Calculated properties

Within LDA, CaGaGeH [#156] is found to have a formation energy of -0.53 eV atom⁻¹.
TiSiC2 [P-4m2] was studied in PBEsol, where its formation energy equals -0.11 eV atom⁻¹.
Within PBEsol, TiAg<sub>3</sub> [#123] is found to have a formation energy of 0.02 eV atom⁻¹.
Within PBEsol, Ti2RuAl [P4/mmm] is found to have a formation energy of -0.50 eV atom⁻¹.
Within LDA, TiSe2 [Pbcn] (remark: doubtful: it includes the strain energy of another functional's geometry) is found to have a formation energy of -1.04 eV atom⁻¹.
Nb<sub>2</sub>Mo [#164] was studied in PET-MAD-S 1.6 (machine-learned potential), where its formation energy equals -0.04 eV atom⁻¹.
Within PBEsol, BeZnS<sub>2</sub> [#186] is found to have a formation energy of -0.90 eV atom⁻¹.
orthorhombic osmium diboride [#59] was studied in PET-OMAD-S (machine-learned potential), where its formation energy equals -0.23 eV atom⁻¹.
HfTaN<sub>2</sub> [#187] was studied in PET-OMAD-S (machine-learned potential), where its formation energy equals -1.60 eV atom⁻¹.
MoVN<sub>2</sub> [#187] was studied in optB86b-vdW, where its formation energy equals -0.86 eV atom⁻¹.
Within PBEsol, AgRh<sub>3</sub> [#221] is found to have a formation energy of 0.30 eV atom⁻¹.
Within PET-OMat-S (machine-learned potential), rhodium monotelluride [#194] is found to have a formation energy of -0.30 eV atom⁻¹.
CuWMoAl [#216] was studied in PBEsol, where its formation energy equals 0.18 eV atom⁻¹.
Within PW91, Sc<sub>2</sub>BAlN<sub>4</sub> [#160] (remark: doubtful: it includes the strain energy of another functional's geometry) is found to have a formation energy of -1.10 eV atom⁻¹.
Within PET-OMat-S (machine-learned potential), VGeSi [P4/nmm] is found to have a formation energy of -0.24 eV atom⁻¹.
Ta<sub>2</sub>NbN<sub>3</sub> [#155] was studied in MACE-MPA-0 (machine-learned potential), where its formation energy equals -1.09 eV atom⁻¹.
WMo3 [P4/mmm] was studied in PET-OMat-S (machine-learned potential), where its formation energy equals -0.01 eV atom⁻¹.
Hf<sub>2</sub>NbC<sub>2</sub>N [#107] was studied in TPSS (remark: doubtful: it includes the strain energy of another functional's geometry), where its formation energy equals -1.24 eV atom⁻¹.
Within PBEsol, KSnP [#186] is found to have a formation energy of -0.37 eV atom⁻¹.
NbRe<sub>2</sub> [#164] was studied in PBEsol, where its formation energy equals -0.02 eV atom⁻¹.
Within MACE-MPA-0 (machine-learned potential), TaAlN<sub>2</sub> [#156] is found to have a formation energy of -0.98 eV atom⁻¹.
TaTiC<sub>2</sub> [#115] was studied in PBEsol, where its formation energy equals -0.15 eV atom⁻¹.
WTiGe<sub>2</sub>Si<sub>2</sub> [#99] was studied in PBEsol, where its formation energy equals -0.33 eV atom⁻¹.
chalcopyrite zinc germanium phosphide [#122] was studied in revTPSS (remark: doubtful: it includes the strain energy of another functional's geometry), where its formation energy equals -0.15 eV atom⁻¹. When it is measured, the formation enthalpy is -96.7 kJ/mol.